Computed values

non-crystalline In-Zn oxide of metal composition In:Zn = 1:3, Zn atom (bonded to 5 O at 1.91 to 2.40 Å), quenched structure 4, no defects by HSE06 on r²SCAN geometries (remark: such values missed their lab check; a learned potential made the glass) → electric quadrupole interaction constant C_Q(⁶⁷Zn) -24.4 MHz
InGaZnO$_{4}$ with an amorphous structure, Zn atom (with a share of the trapped electrons; neighbours O at 2.07, 2.09 and 2.11 Å; nearest metal Zn at 2.79 Å; 1.62 Å from the defect) at an O vacancy (charge 0; the missing O was bonded to 1 In and 3 Zn; nearest metals Zn at 1.6 Å, In at 1.7 Å, Zn at 1.8 Å, Zn at 2.8 Å and Zn at 3.3 Å) by HSE06 on r²SCAN geometries (remark: such values missed their lab check; a learned potential made the glass; includes a lasting rearrangement of the glass) → electric quadrupole interaction constant C_Q(⁶⁷Zn) -13.9 MHz, asymmetry parameter η of the electric field gradient tensor 0.38
non-crystalline In–Ga–Zn oxide with [In]:[Ga]:[Zn] = 1:1:2, Zn atom (bonded to 5 O; 3.69 Å from the defect) at an O vacancy holding one H (charge +1; as H on metal; the missing O was bonded to 1 In and 2 Zn; nearest metals Zn at 1.8 Å, In at 2.0 Å, Zn at 2.8 Å, Zn at 2.9 Å and Zn at 3.0 Å) by r2SCAN meta-GGA (remark: such values missed their lab check; a learned potential made the glass; the sign means little, as η is near 1) → electric quadrupole interaction constant C_Q(⁶⁷Zn) -31.3 MHz, asymmetry parameter η of the electric field gradient tensor 1
non-crystalline In–Ga–Zn oxide with [In]:[Ga]:[Zn] = 1:3:6, Zn atom (bonded to 4 O; 3.46 Å from the defect) at an O vacancy holding two H (charge 0; as two H on metals; the missing O was bonded to 1 In, 1 Ga and 1 Zn; nearest metals Ga at 2.2 Å, Zn at 2.2 Å, In at 2.3 Å, Zn at 3.3 Å and Zn at 3.5 Å) by HSE06 on r²SCAN geometries (remark: such values missed their lab check; a learned potential made the glass) → electric quadrupole interaction constant C_Q(⁶⁷Zn) -19.4 MHz
non-crystalline In–Ga–Zn oxide with [In]:[Ga]:[Zn] = 5:1:6, Zn atom (bonded to 4 O; 3.31 Å from the defect) at interstitial H (charge -1; as H on metal; nearest metals Zn at 1.7 Å, Zn at 1.7 Å, Zn at 1.8 Å, In at 2.9 Å and Zn at 3.3 Å) by LAK on r²SCAN geometries (remark: such values missed their lab check; a learned potential made the glass; usually not the lowest form at this charge; includes a lasting rearrangement of the glass) → electric quadrupole interaction constant C_Q(⁶⁷Zn) 18.7 MHz
non-crystalline In–Ga–Zn oxide with [In]:[Ga]:[Zn] = 1:1:4, Zn atom (bonded to 4 O; 3.50 Å from the defect) at interstitial H (charge -1; as H on metal; nearest metals Zn at 1.7 Å, Zn at 1.7 Å, In at 2.8 Å, Ga at 3.0 Å and Zn at 3.4 Å) by LAK on r²SCAN geometries (remark: such values missed their lab check; a learned potential made the glass; usually not the lowest form at this charge; the sign means little, as η is near 1) → electric quadrupole interaction constant C_Q(⁶⁷Zn) 22.1 MHz
non-crystalline Ga-Zn oxide of metal composition Ga:Zn = 1:1, Zn atom (bonded to 4 O; 3.57 Å from the defect) at an O vacancy holding one H (charge +1; as H on metal; the missing O was bonded to 2 Ga and 2 Zn; nearest metals Zn at 1.6 Å, Zn at 1.9 Å, Ga at 3.1 Å, Zn at 3.1 Å and Ga at 3.2 Å) by LAK on r²SCAN geometries (remark: such values missed their lab check; a learned potential made the glass; includes a lasting rearrangement of the glass) → electric quadrupole interaction constant C_Q(⁶⁷Zn) 15.2 MHz
non-crystalline In–Ga–Zn oxide with [In]:[Ga]:[Zn] = 4:2:3, Zn atom (neighbours O at 1.97, 1.98, 2.00 and 2.16 Å; nearest metal Zn at 2.83 Å; 2.3 Å from the defect) at an O vacancy (charge +2; the missing O was bonded to 2 In and 2 Zn; nearest metals Zn at 2.3 Å, In at 2.5 Å, Zn at 2.6 Å, In at 3.1 Å and In at 3.3 Å) by HSE06 on r²SCAN geometries (remark: such values missed their lab check; a learned potential made the glass; the sign means little, as η is near 1) → electric quadrupole interaction constant C_Q(⁶⁷Zn) -12.6 MHz, asymmetry parameter η of the electric field gradient tensor 0.87
non-crystalline In–Ga–Zn oxide with [In]:[Ga]:[Zn] = 2:1:2, Zn atom (bonded to 4 O; 3.85 Å from the defect) at an O vacancy (charge +2; the missing O was bonded to 3 In and 1 Zn; nearest metals In at 2.1 Å, Zn at 2.1 Å, In at 2.3 Å, In at 2.7 Å and In at 3.3 Å) by LAK on r²SCAN geometries (remark: such values missed their lab check; a learned potential made the glass) → electric quadrupole interaction constant C_Q(⁶⁷Zn) 18.8 MHz